Simulation summary

ZrTeSe4 (space group #10) by HSE06 → computed smallest direct gap 1.20 eV, computed band gap including spin-orbit coupling 1.04 eV, computed lowest direct energy gap with spin–orbit effects 1.07 eV
InMnBr2Cl (space group #11) by HSE06 → computed smallest direct gap 3.84 eV
Sn2P5O15 (space group #7) by r2SCAN → computed smallest direct gap 1.11 eV, computed band gap including spin-orbit coupling 1.11 eV
MnV3S8 (space group P63mc) by HSE06 → computed smallest direct gap 0.18 eV
ZnTl2Br8 (space group #12) by HSE06 → computed smallest direct gap 2.29 eV, computed band gap including spin-orbit coupling 2.19 eV, computed lowest direct energy gap with spin–orbit effects 2.19 eV
Ta2Zn2CuO8 (space group #15) by HSE06 → computed smallest direct gap 3.37 eV, computed band gap including spin-orbit coupling 3.37 eV
C14H8F6N2 (space group #14) by r2SCAN+rVV10 → computed smallest direct gap 2.10 eV
CuCrTiS4 (space group Pnma) by HSE06 → computed smallest direct gap 1.03 eV